Simulation summary

Crystal; Case; Functional; Remark; Standard free energy change ΔG° at 25 °C [kJ mol⁻¹]
aqueous conversion of [Ba(HO2)(H2O)8]⁺ (capped square antiprismatic, singlet, ligand bound by 1 OH, protonated at coordinated O) to [Ba(HO2)(H2O)8]⁺ (capped square antiprismatic, singlet, ligand bound by 1 O, protonated at O); ligand, in any protonation state: peroxide; LC-ωPBE-D3(BJ)/SMD//B3LYP-D4 with no outer waters; not checked against measurements; 4.7
aqueous conversion of [VO2(C2H5NO2)2(H2O)]⁺ (trigonal bipyramidal, singlet, ligand bound by 2 carboxyl O, protonated at amine N ×2) to [VO2(C2H5NO2)2]⁺ (tetrahedral, singlet, ligand bound by 2 carboxyl O, protonated at amine N ×2); "balanced by liquid water; ligand, in any protonation state: glycinate"; LC-ωPBE-D3(BJ)/SMD//B3LYP-D4 with no outer waters; not checked against measurements; -8.9
aqueous conversion of [FeCl3(OH)(H2O)]⁻ (trigonal bipyramidal, sextet) to [FeCl3(OH)]⁻ (tetrahedral, sextet); water gained or lost referenced to the liquid; LC-ωPBE-D3(BJ)/SMD//B3LYP-D4 with no outer waters; not checked against measurements; -25.3
aqueous conversion of [Zn(C5H7O2)2(H2O)2] (octahedral, singlet, ligand bound by 4 carbonyl O) to [Zn(C5H7O2)2(H2O)] (trigonal bipyramidal, singlet, ligand bound by 4 carbonyl O); "balanced by liquid water; ligand, in any protonation state: acetylacetonate"; ωB97M-V/SMD//B3LYP-D4 with 12 explicit outer waters and a learned potential's vibrations; "not checked against measurements; unsure by about 10 kJ/mol"; 21.0
aqueous conversion of [Hg(NO3)(OH)(H2O)3] (square pyramidal, singlet, ligand bound by 1 O) to [Hg(NO3)(OH)(H2O)2] (seesaw, singlet, ligand bound by 1 O); "balanced by liquid water; ligand, in any protonation state: nitrate"; ωB97M-V/SMD//B3LYP-D4 with 12 explicit outer waters and a learned potential's vibrations; "not checked against measurements; unsure by about 10 kJ/mol"; 11.0
aqueous conversion of [NbO(C2H3O2)(OH)2(H2O)2] (distorted octahedral, singlet, ligand bound by 1 carboxyl O) to [NbO(C2H3O2)(OH)2(H2O)] (octahedral, singlet, ligand bound by 2 carboxyl O); "balanced by liquid water; ligand, in any protonation state: acetate"; PBE0-D3(BJ)/SMD//B3LYP-D4 with no outer waters; not checked against measurements; -3.4
aqueous conversion of [Fe(C7H6N2)(H2O)5]³⁺ (octahedral, sextet, ligand bound by 1 ring N, protonated at ring N) to [Fe(C7H6N2)(H2O)6]³⁺ (pentagonal bipyramidal, sextet, ligand bound by 1 ring N, protonated at ring N); "balanced by liquid water; ligand, in any protonation state: benzimidazole"; r²SCAN-D4/SMD//B3LYP-D4 with no outer waters; not checked against measurements; 43.4
aqueous conversion of [Cu(H2P2O7)(H2O)2]⁻ (distorted T-shaped, singlet, ligand bound by 1 phosphoryl O, protonated at phosphoryl O ×2) to [Cu(H2P2O7)(H2O)3]⁻ (tetrahedral, singlet, ligand bound by 1 phosphoryl O, protonated at phosphoryl O ×2); "balanced by liquid water; ligand, in any protonation state: pyrophosphate"; r²SCAN-D4/SMD//B3LYP-D4 with no outer waters; not checked against measurements; 10.6
aqueous conversion of [Ce(C2H6O2)(H2O)6]³⁺ (distorted square antiprismatic, doublet, ligand bound by 2 alcohol OH, protonated at coordinated alcohol O ×2) to [Ce(C2H6O2)(H2O)7]³⁺ (square antiprismatic, doublet, ligand bound by 1 alcohol OH, protonated at alcohol O and coordinated alcohol O); "balanced by liquid water; ligand, in any protonation state: ethylene glycol"; r²SCAN-D4/SMD//B3LYP-D4 with no outer waters; "not checked against measurements; Ce's f orbital was held fixed, which can move it by several kJ/mol"; 8.9
aqueous conversion of [Sb(H2PO4)2(OH)(H2O)] (seesaw, singlet, ligand bound by 2 phosphoryl O, protonated at phosphoryl O ×4) to [Sb(H2PO4)2(OH)(H2O)2] (square pyramidal, singlet, ligand bound by 2 phosphoryl O, protonated at phosphoryl O ×4); "balanced by liquid water; ligand, in any protonation state: phosphate"; PBE0-D3(BJ)/SMD//B3LYP-D4 with no outer waters; not checked against measurements; -0.3
aqueous conversion of [Cu(C5H10NO2S)(H2O)3]⁺ (octahedral, doublet, ligand bound by 1 amine N, 1 carboxyl O and 1 thioether S) to [Cu(C5H10NO2S)(H2O)3]⁺ (square pyramidal, doublet, ligand bound by 1 amine N and 1 carboxyl O); ligand, in any protonation state: L-methioninate; ωB97M-V/SMD//B3LYP-D4 with 12 explicit outer waters and a learned potential's vibrations; "not checked against measurements; unsure by about 10 kJ/mol"; 29.0
aqueous conversion of [Ti(H2PO4)(OH)(H2O)4]⁺ (octahedral, doublet, ligand bound by 1 phosphoryl O, protonated at phosphoryl O ×2) to [Ti(H2PO4)(OH)(H2O)3]⁺ (square pyramidal, doublet, ligand bound by 1 phosphoryl O, protonated at phosphoryl O ×2); "balanced by liquid water; ligand, in any protonation state: phosphate"; r²SCAN-D4/SMD//B3LYP-D4 with no outer waters; not checked against measurements; 15.8
the aqueous conversion of [MoO(C6H4O2)(C6H5O2)2] (distorted octahedral, singlet, ligand bound by 4 phenolic O and 1 phenolic OH, protonated at coordinated phenolic O and phenolic O) to [MoO(C6H4O2)(C6H5O2)(C6H6O2)(OH)] (octahedral, singlet, ligand bound by 3 phenolic O and 1 phenolic OH, protonated at coordinated phenolic O and phenolic O ×2); "balanced by liquid water; ligand, in any protonation state: catecholate"; ωB97M-V/SMD//B3LYP-D4 with no outer waters; not checked against measurements; 16.7
aqueous conversion of [Bi(C2H4NO2)2(H2O)4]⁺ (square antiprismatic, singlet, ligand bound by 2 amine N and 2 carboxyl O) to [Bi(C2H4NO2)(C2H5NO2)(OH)(H2O)4]⁺ (dodecahedral, singlet, ligand bound by 1 amine N and 2 carboxyl O, protonated at amine N); "balanced by liquid water; ligand, in any protonation state: glycinate"; ωB97M-V/SMD//B3LYP-D4 with 12 explicit outer waters and a learned potential's vibrations; "not checked against measurements; unsure by about 10 kJ/mol"; 32.0
the aqueous conversion of [TaO(C2H3O2)2(OH)2(H2O)]⁻ (distorted octahedral, singlet, ligand bound by 2 carboxyl O) to [Ta(C2H3O2)2(OH)4]⁻ (octahedral, singlet, ligand bound by 2 carboxyl O); "balanced by liquid water; ligand, in any protonation state: acetate"; PBE0-D3(BJ)/SMD//B3LYP-D4 with no outer waters; not checked against measurements; 1.1
aqueous conversion of [Sc(C2H5O7P2)(H2O)4] (pentagonal bipyramidal, singlet, ligand bound by 3 phosphoryl O, protonated at alcohol O and phosphoryl O) to [Sc(C2H6O7P2)(OH)(H2O)3] (octahedral, singlet, ligand bound by 2 phosphoryl O, protonated at alcohol O and phosphoryl O ×2); "balanced by liquid water; ligand, in any protonation state: 1-hydroxyethane-1,1-diphosphonate"; PBE0-D3(BJ)/SMD//B3LYP-D4 with no outer waters; not checked against measurements; 3.9
the aqueous conversion of [Mg(C4H5O6)(H2O)5]⁺ (octahedral, singlet, ligand bound by 1 carboxyl O, protonated at alcohol O ×2 and carboxyl O) to [Mg(C4H5O6)(H2O)3]⁺ (octahedral, singlet, ligand bound by 1 alcohol OH and 2 carboxyl O, protonated at alcohol O, carboxyl O and coordinated alcohol O); "balanced by liquid water; ligand, in any protonation state: L-tartrate"; LC-ωPBE-D3(BJ)/SMD//B3LYP-D4 with no outer waters; not checked against measurements; -6.2
aqueous conversion of [Bi(C4H3O6)(H2O)3] (octahedral, singlet, ligand bound by 1 alcohol O and 2 carboxyl O, protonated at alcohol O) to [Bi(C4H3O6)(H2O)5] (dodecahedral, singlet, ligand bound by 1 alcohol O and 2 carboxyl O, protonated at alcohol O); "balanced by liquid water; ligand, in any protonation state: L-tartrate"; ωB97M-V/SMD//B3LYP-D4 with 12 explicit outer waters and a learned potential's vibrations; "not checked against measurements; unsure by about 10 kJ/mol"; 8.0
aqueous conversion of [Ru(C3H2O4)2(OH)(H2O)]²⁻ (octahedral, doublet, ligand bound by 4 carboxyl O) to [Ru(C3H2O4)2(OH)(H2O)2]²⁻ (octahedral, doublet, ligand bound by 3 carboxyl O); "balanced by liquid water; ligand, in any protonation state: malonate"; ωB97M-V/SMD//B3LYP-D4 with no outer waters; not checked against measurements; 27.7
aqueous conversion of [Te(H2PO4)(OH)3] (seesaw, singlet, ligand bound by 1 phosphoryl O, protonated at phosphoryl O ×2) to [Te(H2PO4)(OH)3(H2O)2] (octahedral, singlet, ligand bound by 1 phosphoryl O, protonated at phosphoryl O ×2); "balanced by liquid water; ligand, in any protonation state: phosphate"; ωB97M-V/SMD//B3LYP-D4 with no outer waters; not checked against measurements; 18.2
aqueous conversion of [Zr(C2H3O3)(OH)(H2O)5]²⁺ (dodecahedral, singlet, ligand bound by 1 alcohol OH and 1 carboxyl O, protonated at coordinated alcohol O) to [Zr(C2H3O3)(OH)(H2O)4]²⁺ (pentagonal bipyramidal, singlet, ligand bound by 1 alcohol OH and 1 carboxyl O, protonated at coordinated alcohol O); "balanced by liquid water; ligand, in any protonation state: glycolate"; r²SCAN-D4/SMD//B3LYP-D4 with no outer waters; not checked against measurements; -4.9
the aqueous conversion of [Hf(C6H10NO4)(OH)(H2O)2] (distorted capped trigonal prismatic, singlet, ligand bound by 2 alcohol O, 1 amine N and 1 carboxyl O) to [Hf(C6H10NO4)(OH)(H2O)] (octahedral, singlet, ligand bound by 2 alcohol O, 1 amine N and 1 carboxyl O); "balanced by liquid water; ligand, in any protonation state: bicinate"; ωB97M-V/SMD//B3LYP-D4 with no outer waters; not checked against measurements; 0.0
aqueous conversion of [Hg(C2H4NO2)(OH)(H2O)] (distorted seesaw, singlet, ligand bound by 1 amine N and 1 carboxyl O) to [Hg(C2H4NO2)(OH)] (T-shaped, singlet, ligand bound by 1 amine N and 1 carboxyl O); "balanced by liquid water; ligand, in any protonation state: glycinate"; LC-ωPBE-D3(BJ)/SMD//B3LYP-D4 with no outer waters; not checked against measurements; -6.1
aqueous conversion of [TeOF(OH)2]⁻ (seesaw, singlet) to [TeO2F]⁻ (trigonal pyramidal, singlet); water gained or lost referenced to the liquid; LC-ωPBE-D3(BJ)/SMD//B3LYP-D4 with no outer waters; not checked against measurements; 11.2